{"formula": "trigonal FeCoPt", "sg": "#156", "case": "lattice parameters set to FeCoNi values", "xc": "LDA", "density of states N(E) averaged over approximately EF ± 0.2 eV [states/eV per atom]": 1.347, "average Fermi velocity [10⁵ m/s]": 3.193, "spin polarisation near the Fermi level [%]": 30.04, "largest single-site spin moment (m_max) [μ_B]": 1.345}
{"formula": "triclinic AlCu", "sg": "#2", "xc": "r²SCAN+D4", "density of states N(E) averaged over approximately EF ± 0.2 eV [states/eV per atom]": 0.201}
{"formula": "SnGe2", "sg": "Pnnm", "xc": "PBEsol", "density of states N(E) averaged over approximately EF ± 0.2 eV [states/eV per atom]": 0.489}
{"formula": "monoclinic HfTi3N4", "sg": "#12", "case": "ε_biax = -3% in the (100) plane, all other strains zero", "xc": "PBE", "density of states N(E) averaged over approximately EF ± 0.2 eV [states/eV per atom]": 0.388, "total energy per atom referenced to zero strain [meV/atom]": 38.48, "⟨σ∥⟩ (tension positive) [GPa]": -21.44}